Formula; Case; Functional; Remark; net atomic charge on the attacked Ga (Bader) [e]; Bader charge on the leaving O atom [e]; q_Bader(N of the molecule) [e]; Bader effective charge of the H atom that undergoes transfer [e]
InGaZnO4 in the amorphous state; reaction Ga-O + NH3 → Ga-NH2 + H-O of one molecule with one Ga-O bond, at one 1.85 Å bond picked for a low product, with the attacked Ga bonded to 5 O, and the leaving O to 1 Ga and 2 In at angles of 97° and 150° to the bond, in the product; r²SCAN+rVV10; "a learned potential made the glass; other bonds change too; the attacked bond doesn't fully break"; 1.93; -1.30; -1.42; 0.60